Calculated properties

ordered Cd0.8Zn0.2Te (R3m, no. 160), neutral missing Zn atom (v_Zn)
functional: r2SCAN+rVV10
change of the net moment by a vacancy: 0.00 μB

Ga4Al2O9 (P-3c1, no. 165), neutral missing O atom (v_O)
functional: r²SCAN
change of the net moment by a vacancy: 0.00 μB

enargite Cu3AsS4, neutral missing Cu atom (v_Cu)
functional: r²SCAN
change of the net moment by a vacancy: 0.00 μB

CaCoSi2O6 (C2/c), neutral O vacancy
functional: r2SCAN+U
change of the net moment by a vacancy: 0.00 μB

BaHfSi3O9 (P-6c2, no. 188), neutral missing Si atom (v_Si)
functional: r2SCAN0
change of the net moment by a vacancy: 0.00 μB

YMnW2O8 (P-1), neutral O vacancy
functional: r2SCAN+U
change of the net moment by a vacancy: 2 μB

Sr2Rh3Ga9 (C2/c, no. 15), neutral missing Ga atom (v_Ga)
functional: r²SCAN
change of the net moment by a vacancy: 0.00 μB

γ-Fe2WO6, neutral missing W atom (v_W)
functional: r2SCAN+U
change of the net moment by a vacancy: 0.00 μB

SiAsN3 (P21), neutral Si vacancy
functional: r2SCAN+rVV10
change of the net moment by a vacancy: 0.00 μB

Zn2Al2S5 (P2_1, no. 4), neutral missing Zn atom (v_Zn)
functional: r²SCAN
change of the net moment by a vacancy: 0.00 μB

CaTi(BO3)2 (R-3, no. 148), neutral missing O atom (v_O)
functional: r²SCAN
change of the net moment by a vacancy: 0.00 μB

InGa2Te3 (C2/m, no. 12), neutral missing Te atom (v_Te)
functional: r2SCAN+rVV10
change of the net moment by a vacancy: 0.00 μB

BaCaTi2O6 (Amm2), neutral O vacancy
functional: r²SCAN
change of the net moment by a vacancy: 1.74 μB

rock-salt LiBr (Fm-3m), neutral Li vacancy
functional: r²SCAN
change of the net moment by a vacancy: 0.00 μB

Pb7Bi4Se13 (C2/m), neutral Se vacancy
functional: r2SCAN+rVV10
change of the net moment by a vacancy: 0.00 μB

Ca3Au2Bi2 (Cmmm), neutral Bi vacancy
functional: r²SCAN
change of the net moment by a vacancy: 0.00 μB

Sm2PdGa3 (Cm, no. 8), neutral missing Pd atom (v_Pd)
functional: r²SCAN
remark: 4f moments left out
change of the net moment by a vacancy: 0.00 μB

Cu2BeSiTe4 (I-4, no. 82), neutral missing Si atom (v_Si)
functional: r2SCAN+rVV10
change of the net moment by a vacancy: 0.00 μB

Ag3SnTe3 (R-3, no. 148), neutral missing Te atom (v_Te)
functional: r2SCAN+rVV10
change of the net moment by a vacancy: 0.00 μB

Fe11Si5 (Pm-3m), neutral Fe vacancy
functional: r²SCAN
change of the net moment by a vacancy: 2.02 μB

Ba2SnTe3 (C2/c, no. 15), neutral missing Ba atom (v_Ba)
functional: r2SCAN+rVV10
change of the net moment by a vacancy: 0.00 μB

ZrS3 (P21/m), neutral S vacancy
functional: r2SCAN+rVV10
change of the net moment by a vacancy: 0.00 μB

thortveitite-type In2Si2O7, neutral missing O atom (v_O)
functional: r²SCAN
change of the net moment by a vacancy: 0.00 μB

ScAsSe (P4/nmm), neutral Se vacancy
functional: r²SCAN
change of the net moment by a vacancy: 0.00 μB